r²SCAN+rVV10 run on wz-ZnO with a cation-site Sr concentration of 4.17%, cell relaxed to zero stress, single Zn46Sr2O48 SQS, all units switched together via the layered hexagonal phase (remark: this method missed its lab check; real films switch at far lower fields) finished: intrinsic switching field from the maximum slope of the energy path, forward = 18.4 MV/cm, homogeneous-switching coercive field from the path's steepest slope, backward = 18.3 MV/cm
r²SCAN+rVV10 run on molybdenite (MoS2) [P6_3/mmc], interstitial hydrogen (H_i) finished: number of unpaired spins in charge state +1 = 0.0, number of unpaired spins in charge state 0 = 1, number of unpaired spins in charge state -1 = 0.0, on-site magnetic moment of H in the 0 charge state, integrated over the PAW sphere = 0.07 μB
r²SCAN with HSE06 band edges run on rutile (TiO2), interstitial nickel (Ni_i) (remark: a lower state may be missing; a further charge may be stable) finished: highest stable charge q = 4 e, lowest stable net charge = 0.00 e
HSE06-D3(BJ)//r²SCAN+rVV10 run on clean Si(001)-2×1, with its top layer of Ge, reaction N (adatom) + Ge (top layer) → N (top layer) + Ge (adatom) (incorporation of an adatom), 2.36 nm² cell (remark: its k-points omit Γ, so the gap may be too wide) finished: calculated gap of the thin slab with its surface states (with N as an adatom) = 0.57 eV, highest occupied level of the slab (with N as an adatom, relative to vacuum) = -5.19 eV, lowest unoccupied level of the slab (with N as an adatom, relative to vacuum) = -4.62 eV, calculated gap of the thin slab with its surface states (with N in the top layer, and the Ge atom that it displaced as an adatom nearby) = 1.02 eV, highest occupied level of the slab (with N in the top layer, and the Ge atom that it displaced as an adatom nearby, relative to vacuum) = -5.17 eV, lowest unoccupied level of the slab (with N in the top layer, and the Ge atom that it displaced as an adatom nearby, relative to vacuum) = -4.15 eV
transition-state theory on rev-vdW-DF2//r²SCAN+rVV10 run on amorphous Si3N4 with 4.3 NH2 and 4.3 NH per nm², reaction N-H* + Ru(EtCp)2 → N-Ru(EtCp)* + EtCpH (Ru(EtCp)2 = bis(ethylcyclopentadienyl)ruthenium) at a full inhibitor layer of acetic acid (bound by AcOH + NH2* → C2H3O2* + NH3; 4.3 per nm²), less one molecule per cell,, 1.16 nm² cell, gas at 10 Pa (remark: not checked against measurements; its edge-sharing tetrahedra may be unusually reactive; one patch of a glass that a learned potential made; the separated products may be too high; the slab has a lower form; with estimated vibrations) finished: Arrhenius desorption energy E_des of the gaseous product, T = 250 °C = 1.05 eV, log10 k in s⁻¹ for the product desorption step at 250 °C = 8.3
PBE0-D3(BJ) run on gaseous [Ga(OH)]2 finished: total dipole moment = 0.01 D, ε_HOMO = -5.84 eV, calculated frontier orbital energy gap = 5.07 eV, zero-point correction = 70.4 kJ/mol, standard absolute molar entropy, 298 K = 331 J/(mol K), harmonic vibrational frequency of the most intense IR band = 392 cm-1
r²SCAN+rVV10 run on one Cs atom on free-standing monolayer h-BN with a four-atom hole (one N and its three neighbours), at the transition state for passing through finished: distance of the atom from the monolayer mid-plane = 0.16 Å, Bader partial charge of cesium = 0.95 e, local magnetic moment on the Cs atom from Hirshfeld partitioning = 0.07 μB, total magnetisation = 1 μB, minimum Cs–N separation = 2.60 Å, minimum Cs–B separation = 2.96 Å
PBEsol run on W [Im-3m], B substituting for W in an off-center position (remark: not checked against measurements) finished: relative formation energy of B (most stable site = 0) = 0.46 eV
r²SCAN+rVV10 run on bilayer of H-WSTe (S-W-Te from the bottom) on MoSe2 sliding from AbA BaB to AbA CbC stacking, anion positions in capital letters, lowest plane first, strained to remove the lattice mismatch (remark: not checked against measurements) finished: a-axis lattice constant = 3.326 Å, biaxial strain in the MoSe2 layer = 0.72 %, biaxial strain of the H-WSTe (S-W-Te from the bottom) layer = -0.72 %, magnitude of the electrostatic potential step across a lone H-WSTe layer on this lattice = 1.475 V, change in the potential step ΔV = V(vacuum above) − V(vacuum below) = -28.9 mV, 2D switchable OOP polarization (half the absolute change in dipole moment per area) = 0.128 pC/m
DD-PBE0 run on O-site N in amorphous In-Ga mixed oxide ([In]:[Ga] = 1:1), site: O, original coordination: 3 Ga (1.85, 1.88, 2.04 Å), Fermi level: CBM, reference states: ½N2 and ½O2 (remark: a learned potential made the glass; not checked against measurements, and a related check on crystals missed; one site in one model) finished: E_f (q = +1) = 5.18 eV, E_f (q = -1) = 3.48 eV
r²SCAN on r²SCAN+rVV10 geometries run on pristine CoSi2(111) terminated by a complete Si–Co–Si triple layer, surface Si atom (bonded to 3 Co and 3 Si, and to Cl of the adsorbate; 0.1 Å below the adsorbate-free surface's top heavy atom) beside adsorbed atomic Cl, coverage = 0.91/nm2 finished: atoms-in-molecules (AIM) charge on Si in the ground state = 0.94 e, q_Bader(Si) with the core hole (hole charge included) = 0.00 e
PBEsol ΔSCF on r²SCAN+rVV10 geometries run on AlN(10-10) slab with each top Al terminated by a single NH2 and each top N by a single H, surface N atom (bonded to 2 H and Al, and to Al of the adsorbate; donating 2 H bonds to N; level with the adsorbate-free surface's top heavy atom) beside the adsorbed product of the step N-AlMe2* + NH3 → N-AlMe(NH2)* + CH4 (earlier: AlMe3 monomer binds at N-H and loses Me as CH4), coverage = 1.08/nm2 (remark: its lab check passed, but had no case like this; the product may have lower forms) finished: N 1s core ionization energy (relative to the vacuum level of the surface with no adsorbate, calibrated using one experimental peak) = 402.60 eV, N 1s CLS relative to the substrate component = 1.66 eV
ωB97M-V//ωB97X-D3(BJ) run on product complex of the gas-phase ligand exchange GeCl4 + Al(N(CH3)2)3 → GeCl3N(CH3)2 + Al(N(CH3)2)2Cl, spin-zero state (remark: not checked against measurements) finished: H_rel (298 K, separated reactants as zero) = -168.8 kJ/mol
r²SCAN-D4//ωB97X-D3(BJ) run on gas-phase dissociative electron attachment e⁻ + BH2(OMe) → BH2 + OCH3⁻ (remark: not checked against measurements) finished: thermodynamic threshold energy at 0 K = 4.29 eV
RPBE//rev-vdW-DF2 run on an adlayer of OH on Ni/Si-terminated NiSi(111), 1.16 nm² cell (remark: not checked against measurements; the surface itself rearranges; may be far too high, as forms that rebuild the surface were set aside) finished: mean formation energy per adsorbate at 13.8 per nm², against H2O(g) and H2(g) = -0.45 eV, mean formation energy per adsorbate at 14.7 per nm², against H2O(g) and H2(g) = -0.40 eV
ωB97M-V/SMD//B3LYP-D4 run on aqueous cleavage of the Si-Si bond of SiH3-SiH3 (a cluster model of silicon) by water (helped by ethylenediamine), 3 additional explicit water molecules, 1 M etchant, associative mechanism (remark: this method missed its lab check) finished: Gibbs free energy of the reactant complex relative to the separated reactants at 25 °C = 30.7 kJ/mol, ΔG‡(TS1) vs. separated reactants (Si–O formation + H transfer, 25 °C) = 70.3 kJ/mol, free energy of intermediate 1 (adduct) at 25 °C with respect to the separated reactants = 66.6 kJ/mol, Gibbs free energy of TS2 (Si–Si bond cleavage) relative to the separated reactants at 25 °C = 66.9 kJ/mol, ΔG(IM2) relative to isolated reactants (bond cleaved, new group on central atom, T = 25 °C) = 49.6 kJ/mol, relative Gibbs energy of IM3 at 25 °C (bond broken, new group bound to the center, separated reactants = 0) = 51.2 kJ/mol